crystal & symmetry & functional & result \\
\hline
BaH2TeO2F4 & Pmn21 & r²SCAN & max. k_t² 1.5 %; maximum longitudinal piezoelectric strain coefficient 11.6 pC/N; e$_{33}$,max 0.30 C m⁻²; largest thin-film transverse piezoelectric coefficient e31,f 0.41 C m⁻²; maximum piezoelectric voltage constant g$_{33}$ 105.4 mV m/N; max. harvester FoM e$_{31}$,f²/ε 2.8 GPa \\
Be2Al2S5 & C2 & GGA-PBEsol & magnetic moment 0.00 Bohr magnetons per atom \\